First-principles data

[r2SCAN on r2SCAN+rVV10 geometries] clean RuAl(110), surface Ru atom (bonded to 6 Al and 4 Ru, and to Cl of the adsorbate; level with the adsorbate-free surface's top heavy atom; one of 2 alike) beside reacted MoCl5 (split into Cl4Mo (on Al and Ru) and Cl (on Al and Ru)), at a coverage of 1.00/nm² (remark: other products may be lower): Bader effective charge of ruthenium in the ground state = -1.60 e, QTAIM charge of Ru in the presence of the core hole, including the hole's charge = -1.46 e, initial-state Ru 3d5/2 CLS range over like atoms (max − min) = 0.17 eV
[r²SCAN] titanium disilicide (space group Fddd), Ru diffusing by the vacancy mechanism, on the Ti sublattice, in a pair with one Ti vacancy, cell setting with a < b < c: q_Bader(Ru) at the transition state = -0.71 e, local magnetic moment on Ru in the transition state = 0.0 Bohr magnetons, saddle-point relaxation volume = 0.0 Å³, minimum Ru-Si distance at the transition state = 2.51 Å, minimum Ru-Ti distance at the transition state = 3.18 Å
[r2SCAN on r2SCAN+rVV10 geometries] Ru(0001), with a quarter layer of O in hcp hollows (2×2), surface Ru atom (bonded to 9 Ru, and to C of the adsorbate; 1.1 Å below the adsorbate-free surface's top heavy atom) beside reacted CF (split into CO (with O from the slab, on Ru) and F (on Ru)), coverage 0.99 per nm² (remark: other products may be lower): Bader effective charge of ruthenium in the ground state = 0.09 e, QTAIM charge of Ru in the presence of the core hole, including the hole's charge = -0.22 e
[r²SCAN] dimolybdenum nitride (space group I4₁/amd), Ru diffusing interstitially: Bader charge on Ru in the most stable configuration = -0.62 e, magnetic moment of Ru in the lowest-energy state = 0.0 Bohr magnetons, ground-state relaxation volume = 19.3 Å³, closest Ru-Mo contact in the lowest-energy structure = 2.32 Å, closest Ru-N contact in the lowest-energy structure = 2.43 Å